Calculated properties

compound & symmetry & functional & result \\
\hline
ScMg2Zr4 & Cmmm & r²SCAN & interband ε2 (3 eV) 13; interband ε2 (5 eV) 5.6 \\
Sr2Cu3ZnAs4 & P-4m2 & r²SCAN & field gradient Vzz (Sr) 1.52 ×10²¹ V/m²; field gradient's asymmetry (Sr) 0.61; quadrupole coupling size (Sr) 11.2 MHz; highest NQR line (Sr) 1.81 MHz; field gradient Vzz (Zn) -0.40 ×10²¹ V/m²; field gradient's asymmetry (Zn) 0.00 \\